vdW heterobilayer (top layer SnSe2, bottom layer ZrSe2, 0° twist, AbC BcA stacking), stacking order: bottom → top, anions: uppercase, in-plane lattices: strained to match; r2SCAN+rVV10 (remark: not checked against measurements); stacking energy relative to AbC AbC 16.49 meV per unit cell; interlayer spacing d (between the facing atomic planes) 3.198 angstrom; electrostatic potential offset between vacuum plateaus (top minus bottom) -63.3 mV; interlayer C-mode frequency (rigid-layer approximation) 11.9 1/cm; layer-breathing mode (LBM) frequency for rigid layers 28.3 1/cm; net number of electrons transferred per unit area from the lower layer to the upper layer 1.93 ×10¹² cm⁻²
2L SnSe2 with parallel AbC BcA stacking, bottom-up stacking notation, uppercase anions; HSE06-D3(BJ) on r2SCAN+rVV10 geometries (remark: not checked against measurements; sensitive to the layer spacing, which this method didn't relax); stacking energy relative to AbC AbC 31.36 meV per unit cell
parallel bilayer of SnS2 on ZrS2 midway between AbC AbC and AbC BcA stacking, stacking order: bottom → top, anions: uppercase, in-plane lattices: strained to match; LDA (remark: not checked against measurements); stacking energy relative to AbC AbC 27.95 meV per unit cell; interlayer spacing d (between the facing atomic planes) 2.930 angstrom; electrostatic potential offset between vacuum plateaus (top minus bottom) -2.0 mV
parallel bilayer of HfSe2 with its upper layer shifted 5/12 of the cell's long diagonal from AbC CaB stacking, sites lettered from the bottom, anions in capitals, AbC AbC is at 1/3; r2SCAN+rVV10 (remark: not checked against measurements); stacking energy relative to AbC AbC 12.38 meV per unit cell; interlayer spacing d (between the facing atomic planes) 3.195 angstrom
a parallel bilayer of ZrSe2 in AbC CaB stacking, sites lettered from the bottom, anions in capitals; r2SCAN+rVV10 (remark: not checked against measurements); stacking energy relative to AbC AbC 85.13 meV per unit cell; interlayer spacing d (between the facing atomic planes) 3.689 angstrom
vdW heterobilayer (top layer PtS2, bottom layer HfS2, 0° twist, AbC BcA stacking), stacking order: bottom → top, anions: uppercase, in-plane lattices: strained to match; r2SCAN+rVV10 (remark: not checked against measurements); stacking energy relative to AbC AbC 19.08 meV per unit cell; interlayer spacing d (between the facing atomic planes) 3.091 angstrom; electrostatic potential offset between vacuum plateaus (top minus bottom) -29.7 mV; interlayer C-mode frequency (rigid-layer approximation) 13.1 1/cm; layer-breathing mode (LBM) frequency for rigid layers 30.1 1/cm; net number of electrons transferred per unit area from the lower layer to the upper layer 1.02 ×10¹² cm⁻²
a parallel bilayer of PtSe2 on ZrS2 in AbC BcA stacking, sites lettered from the bottom, anions in capitals, strained to a common lattice; HSE06-D3(BJ) on r2SCAN+rVV10 geometries (remark: not checked against measurements; sensitive to the layer spacing, which this method didn't relax); stacking energy relative to AbC AbC 32.83 meV per unit cell